Simulation summary

According to HSE06, a Li_i^{×} center in Li3SbNi2O6 (C2/m) (36-atom simulation cell) (remark: doubtful) has a computed largest gap near E_F of 0.951 eV.
According to HISS, CrCsTe2 (R-3m) has a computed largest gap near E_F of 0.925 eV, a computed energy gap between occupied and unoccupied states of 0.925 eV and a largest local spin magnetic moment μ_spin of 3.616 μB.
At the rVV10 level, a Hf_Sb center in Rb3SbF6 (R3) (on 1 of 4 sublattice sites) shows a computed largest gap near E_F of 4.119 eV and a computed energy gap between occupied and unoccupied states of 0.000 eV.
According to DD-RSH-CAM, a V_O^{×} center (site 1 of 4) in AuRbS2O8 (P-1) (36-atom simulation cell) has a computed largest gap near E_F of 5.776 eV and a computed energy gap between occupied and unoccupied states of 5.776 eV.